Simulation summary

rhombohedral Ta6Al7 (R-3m), (10-11) facet, 4.4 Å thick film
functional: HSE06
work function: 4.17 eV